DFT results

Q: What does r2SCAN+rVV10 give for rhombohedral HgSnSe (space group R3m)?
A: The electric field gradient (EFG) V$_{zz}$ at mercury nuclei is -3.90 ×10²¹ V/m², the electric field gradient asymmetry η at the mercury nucleus is 0.00, the absolute value of eQV_zz/h at the mercury nucleus is 36.5 MHz and the highest ν$_{NQR}$(Hg) is 18.2 MHz.

Task: estimate the DFT-r2SCAN result for tetragonal CaCoIrAs$_2$ (space group I$\bar{4}$m2).
Answer: electric field gradient (EFG) V$_{zz}$ at cobalt nuclei -0.72 ×10²¹ V/m²